| compound | theory | remark | energy of substitutional Al relative to the lowest-energy Al configuration there [eV] | relative energy of the substitutional Al–vacancy pair on Cu sites, referenced to the most stable Al state there [eV] |
|---|---|---|---|---|
| Al diffusion in the Cu bulk | RPBE | the same calculation in r2SCAN missed its lab check | 0.00 | 0.99 |